We ran DD-RSH-CAM with spin-orbit coupling on Si2AsH4 (space group R-3) and found that its theoretical E_gap is 7.36 eV.
When Nb7 S16 Sn1 (space group Pmma, No. 51) is calculated with r²SCAN+rVV10, the formation energy per atom is -1.07 eV per atom.
When Al1 Fe1 Ga1 Se4 (space group I-4, No. 82) is calculated with r²SCAN, the B0 is 41 GPa.
We ran r²SCAN on Ir1 Pd2 Sb2 Te1(112) (space group Pnma, No. 62) and found that its surface energy per unit area is 0.75 J/m2.